Crystal, Symmetry, Theory, Result
orthorhombic BaMoF₅, P2₁2₁2₁, hybrid DFT (HSE06), sizes of the largest moments within atomic spheres (Mo) 1.70 μB
CaTiBi3, Pbcm, r2SCAN+rVV10, volume 28.1 Å³ per atom
RhZn5, Cmmm, DFT (r2SCAN), states at the Fermi level per eV per atom of its element (Rh 4d) 0.43; states at the Fermi level per eV per atom of its element (Zn 3d) 0.007
triclinic Fr₂(O₂)F₆, P1, DFT (r2SCAN), energy above hull 19 meV/atom; density 4.63 g/cm³; formation energy with spin-orbit coupling -1.207 eV/atom